At the harmonic transition-state theory on RPBE//rev-vdW-DF2 level, the reaction AlH3Br* → AlH2Br* + H* on W(110) shows a decadic logarithm of the forward rate coefficient in s⁻¹ at 200 °C of 12.9, a decadic logarithm of the forward rate coefficient in s⁻¹ at 300 °C of 12.9, a decadic logarithm of the forward rate coefficient in s⁻¹ at 400 °C of 12.9 and a log10 of the reverse reaction rate per site in s⁻¹ at unit coverages and 300 °C of 10.4. At the a collision-limit estimate on CCSD(T)//PBE0-D3(BJ) level, the gas-phase reaction Ru(Me-amd)2(CO)2 → Ru(Me-amd)2(CO) + CO (Me-amd: N,N'-dimethylacetamidinato) (remark: not checked against measurements) shows an upper bound on log10(k∞/s⁻¹) at 200 °C of -0.5, an upper bound on log10(k∞/s⁻¹) at 300 °C of 2.8 and an upper bound on log10(k∞/s⁻¹) at 400 °C of 5.2. According to ωB97X-D3(BJ), the transition state for SiCl3(CH2CH2CH3) + Si(OSiH3)3 → SiCl2(CH2CH2CH3) + SiCl(OSiH3)3 in the gas phase (doublet path; second reactant: a molecular model of an E′ centre, which is a threefold Si with an unpaired electron; surface modeled: silica) has an absolute value of the imaginary frequency of 115 cm-1, a r(Si–Si) for the extra bond between the two reactant fragments of 2.60 Å, a MBO(Si–Si) for the extra bond between the two reactants of 0.47, a Σq_Hirshfeld (atoms of reactant 1) of 0.05 e and a sum of atomic spin populations over the first reactant of 0.71. At the r2SCAN with a full core hole level, the mean spectrum of 8 random O atoms in amorphous In-Ga-Zn oxide (In:Ga:Zn = 5:1:3) (defect-free, quenched sample 4, 1 eV broadening, energy scale calibrated to ZnO's measured peak) (remark: such values missed their lab check; a learned potential made the glass) shows an O K-edge XANES onset energy at σ = 0.25 Mb of 531.59 eV, a centroid energy of the O K-edge absorption spectrum between 528 and 548 eV of 538.37 eV, a position of the 1st of 2 absorption peaks at the O K edge of 534.2 eV and an energy position of oxygen K-edge XANES peak 2 of 2 of 538.3 eV.